DFT results

r2SCAN+rVV10 gives a substrate-free ZrO₂ film 8 cation layers thick, cut parallel to the (101) plane of the tetragonal P42/nmc crystal (indexed to lattice parameters 3.6, 3.6 and 5.2 Å, clean slab with relaxed in-plane lattice vectors, areas of the bulk-truncated slab) (remark: not checked against measurements) a mean cation Bader charge in cation layer 1 (counted from the surface, mean of both faces) of 2.68 e, a mean cation Bader charge in cation layer 2 (counted from the surface, mean of both faces) of 2.70 e, a mean cation Bader charge in cation layer 3 (counted from the surface, mean of both faces) of 2.69 e and a mean cation Bader charge in cation layer 4 (counted from the surface, mean of both faces) of 2.69 e.
ωB97M-V//ωB97X-D3(BJ) gives the gas-phase dissociative ionization e⁻ + Rh(EtCp)(CO) → Rh(EtCp) + CO⁺ + 2 e⁻ (remark: not checked against measurements; a ground state's spin is unsure) a thermochemical threshold energy at 0 K of 16.00 eV.
r2SCAN+rVV10 predicts that a 3-atom Mo cluster on bare TaC(100) (lowest form found, unreacted with the surface) (remark: this method missed its lab check) has a binding energy per atom against isolated adatoms (positive if bound) of 1.16 eV, an energy to detach one atom as an isolated adatom of 1.68 eV, an energy per atom relative to the bulk metal of 1.83 eV and a binding energy per atom against free atoms (positive if bound) of 4.16 eV.
optB88-vdW//rev-vdW-DF2 predicts that the cyclo-C(CHCH)CHCHCHCH adsorption structure on Ru(0001) (remark: the same calculation in rev-vdW-DF2 missed its lab check) has a formation energy (against CH4(g) and H2(g)) of 5.40 eV.
B2GP-PLYP-D3(BJ)//ωB97X-D3(BJ) gives the electron-attachment-induced cleavage of vapor-phase GaFCl into neutral GaCl and the atomic fluorine anion (remark: not checked against measurements) a thermochemical threshold energy at 0 K of -0.27 eV.
r2SCAN-D4//ωB97X-D3(BJ) gives the gas-phase electron-impact dissociative ionization e + WF₂(OH) → WF₂⁺ + OH + 2e (remark: not checked against measurements; a ground state's spin is unsure) a thermochemical threshold energy at 0 K of 12.86 eV.
RPBE predicts that a lone iridium adatom at a close-packed Ir(100) step (remark: the same calculation in r2SCAN+rVV10 missed its lab check on barriers) has a hopping barrier on the upper terrace of 1.014 eV, a hopping barrier along the step's foot of 0.990 eV, a barrier for descending the step by a hop, from its upper edge of 1.275 eV, a Ehrlich-Schwoebel barrier by a hop (descent saddle less terrace saddle) of 0.225 eV, a barrier for descending the step by exchange, from its upper edge of 1.122 eV and a Ehrlich-Schwoebel barrier by exchange (descent saddle less terrace saddle) of 0.072 eV.
DFT (PBEsol) gives scandium trialuminide in Pm3̄m (L1_2 structure, uniaxial tension along [111], all other stress components relaxed) a true tensile stress (at 15% tensile strain) of 15.3 GPa, a true tensile stress (at 17.5% tensile strain) of 15.8 GPa, a true tensile stress (at 20% tensile strain) of 16.0 GPa, a true tensile stress (at 22.5% tensile strain) of 16.1 GPa, a true tensile stress (at 25% tensile strain) of 16.1 GPa and a true tensile stress (at 27.5% tensile strain) of 16.2 GPa.
optB88-vdW on rev-vdW-DF2 geometries gives an ordered monolayer of the phosphonic acid C12H24F3O3P (R-PO(OH)2 → RPO3H* + ½ H2, R = 12,12,12-trifluorododecyl) on bare Mo(110) surface (molecular coverage 3.58 nm⁻², 1 per periodic cell) (remark: not checked against measurements; noisy by about 0.05 eV) a work function of the uncoated surface of 4.85 eV.
HSE06 hybrid DFT gives near-interfacial O_i defect in an a-Al₂O₃/a-InGaZn₄O₇ stack (2.3 Å into the amorphous Al2O3 from interface 2, bonded to 3 Al at charge 0, bonded to 3 Al at charge -2, Fermi level at the VBM of amorphous InGaZn4O7, against O2 molecules) (remark: one site in one model; the defect moves or rebonds away from this site; not checked against measurements) a formation energy (charge 0) of 0.67 eV.
rev-vdW-DF2 gives the reaction 20 Mo(s) + Mo(PF3)6(g) → 6 Mo3P(s) + 3 MoF6(g) (remark: this method missed its lab check, putting depositions too far uphill) an electronic reaction energy of -2.56 eV, a reaction free energy with each gas at 1 bar (200 °C) of -4.34 eV, a reaction free energy with each gas at 1 bar (300 °C) of -4.65 eV and a reaction free energy with each gas at 1 bar (400 °C) of -4.96 eV.
PBEsol on r2SCAN geometries predicts that Mo diffusing by the vacancy mechanism in tantalum hemicarbide in P3̄m1 (substitutional on the Ta site, paired with V_Ta) (remark: not checked against measurements; activation energies built on it missed their lab check) has a migration barrier (within the (001) plane) of 3.35 eV, a upper bound on the migration barrier (in all three dimensions) of 5.82 eV and a top of the highest hop in which the guest moves (above the lowest guest-vacancy pair) of 3.35 eV.